At the DFT (r2SCAN) level, MgPtTeO6 (P42nm) shows a minimum tellurium–oxygen bond distance d_min of 1.94 Å, a minimum platinum–oxygen bond distance d_min of 2.00 Å and a minimum magnesium–oxygen bond distance d_min of 2.01 Å.
At the DFT (r2SCAN) level, Ba₃(BH₄)₃(BO₃) (Cmc2₁, #36) shows a minimum hydrogen–boron bond distance d_min of 1.22 Å, a minimum boron–oxygen bond distance d_min of 1.38 Å and a minimum barium–oxygen bond distance d_min of 2.61 Å.
According to DFT (r2SCAN), Ca4Rh2Zn3 (C2/m) has a minimum rhodium–zinc bond distance d_min of 2.52 Å and a minimum calcium–rhodium bond distance d_min of 2.79 Å.
According to r²SCAN+rVV10, K₂CaSnS₄ (I-42m, #121) has a minimum tin–sulfur bond distance d_min of 2.42 Å, a minimum calcium–sulfur bond distance d_min of 2.76 Å and a minimum potassium–sulfur bond distance d_min of 3.19 Å.
At the r²SCAN+U level, CsEuFeO₃ (Cmcm, #63) shows a minimum iron–oxygen bond distance d_min of 1.88 Å, a minimum europium–oxygen bond distance d_min of 2.41 Å and a minimum cesium–oxygen bond distance d_min of 3.21 Å.
According to DFT (r2SCAN), Hf₅ZrN₄ (C2/m, #12) has a minimum hafnium–nitrogen bond distance d_min of 2.23 Å and a minimum zirconium–nitrogen bond distance d_min of 2.25 Å.
According to DFT (r2SCAN), La₃Zn₂In₃ (Cmcm, #63) has a minimum zinc–indium bond distance d_min of 2.77 Å, a minimum lanthanum–zinc bond distance d_min of 3.29 Å and a minimum lanthanum–indium bond distance d_min of 3.34 Å.
At the DFT (r2SCAN) level, MgCo6Zn6 (Immm) shows a nearest-neighbour Co–Co distance of 2.42 Å, a minimum cobalt–zinc bond distance d_min of 2.49 Å and a minimum magnesium–zinc bond distance d_min of 2.76 Å.
At the DFT (r2SCAN) level, La₂NiCuCd₄ (Amm2, #38) shows a minimum lanthanum–nickel bond distance d_min of 2.64 Å, a minimum copper–cadmium bond distance d_min of 2.73 Å, a minimum nickel–cadmium bond distance d_min of 2.77 Å and a minimum lanthanum–copper bond distance d_min of 2.86 Å.
According to DFT (r2SCAN), SrZnAs₂ (I4/mmm, #139) has a minimum zinc–arsenic bond distance d_min of 2.55 Å, a nearest-neighbour As–As distance of 2.86 Å and a minimum strontium–arsenic bond distance d_min of 3.19 Å.
According to DFT (r2SCAN), Rb₂AgCaF₆ (P4/mmm, #123) has a minimum silver–fluorine bond distance d_min of 2.14 Å, a minimum calcium–fluorine bond distance d_min of 2.21 Å and a minimum rubidium–fluorine bond distance d_min of 3.04 Å.
According to DFT (r2SCAN), Zr₂MoGa (P4/mmm, #123) has a minimum zirconium–molybdenum bond distance d_min of 2.88 Å and a minimum zirconium–gallium bond distance d_min of 2.93 Å.